Computed values

When dissociation of adsorbed CH₃CH₂CH₂CH₃ into CH₃CH₂CH₂CH₂* and H* on Si-terminated C54 TiSi₂(111) is calculated with harmonic transition-state theory on RPBE//rev-vdW-DF2, the 300 °C reverse rate constant per site at unit coverages, log10(k/s⁻¹) is 1.2 and the log10 of the reactive sticking coefficient at 300 °C is -20.6.
We ran harmonic transition-state theory on rev-vdW-DF2 on breakdown of CCH₂CH₂CCCHCHC* into CCH₂CH₂C* and CCHCHC* on an Ir(111) surface carrying a preadsorbed O layer of 5.8 atoms per nm² (cell cross-section 1.03 nm^2) (remark: this method missed its lab check on clean surfaces' barriers; the barrier may be too high, as the path starts above the reactants' lowest state; the layer rearranges into a higher form than its reference, and a lower one may exist) and found that its 300 °C reverse rate constant per site at unit coverages, log10(k/s⁻¹) is -0.8.
We ran harmonic transition-state theory on optB88-vdW//rev-vdW-DF2 on the reaction CHOH* → COH* + H* on Si-terminated tetragonal MoSi2(112) (remark: the same calculation in rev-vdW-DF2 missed its lab check on barriers) and found that its 300 °C reverse rate constant per site at unit coverages, log10(k/s⁻¹) is 3.0.
We ran harmonic transition-state theory on RPBE//rev-vdW-DF2 on splitting of chemisorbed AlClI into adsorbed AlI and a chlorine adatom on Al-terminated Al₃Ta(110) (remark: the surface itself rearranges) and found that its 300 °C reverse rate constant per site at unit coverages, log10(k/s⁻¹) is 12.2.
When the dissociation step *Al(CH3)Cl2 → *AlCl2 + *CH3 on the (110) facet of Mo is calculated with harmonic transition-state theory on r²SCAN+rVV10//rev-vdW-DF2 (remark: the same calculation in rev-vdW-DF2 missed its lab check on barriers; no saddle, as the path falls straight to the products; a reactant or product has no intact minimum; further bonds break past the saddle), the 300 °C reverse rate constant per site at unit coverages, log10(k/s⁻¹) is 7.0.
We ran harmonic transition-state theory on RPBE//rev-vdW-DF2 on the bond scission of adsorbed Co(CH₂CHCH₂)(CO)₃ that gives Co(CO)₃* and CH₂CHCH₂* on the Si-terminated (111) surface of CoSi₂ (remark: DFT didn't follow the whole path) and found that its 300 °C reverse rate constant per site at unit coverages, log10(k/s⁻¹) is -5.6 and its log10 of the reactive sticking coefficient at 300 °C is -17.0.
When the bond scission of adsorbed C₂H₅ that gives CH₃* and CH₂* on the Si-terminated (101̄2) surface of TaSi₂ is calculated with harmonic transition-state theory on RPBE//rev-vdW-DF2 (remark: the surface itself rearranges), the 300 °C reverse rate constant per site at unit coverages, log10(k/s⁻¹) is -1.8.
We ran harmonic transition-state theory on rev-vdW-DF2 on the reaction Rh(MeCp)(chd)* + O* → Rh(MeCp)* + cyclo[CH(O)CHCH2CH2CHCH]* on Rh(211) (chd: 1,3-cyclohexadiene) (remark: this method missed its lab check on barriers; the barrier may be too low, as DFT didn't follow the whole path; DFT didn't follow the whole path) and found that its 300 °C reverse rate constant per site at unit coverages, log10(k/s⁻¹) is -5.7.